First-principles data

At the PBEsol level, Ni diffusion along the Σ9 (221)[1-10] symmetric tilt grain boundary in fcc Cu (remark: the same calculation in r2SCAN missed its lab check) shows a segregation energy from the energetically most favorable site in bulk copper (negative if exothermic) of 0.00 eV.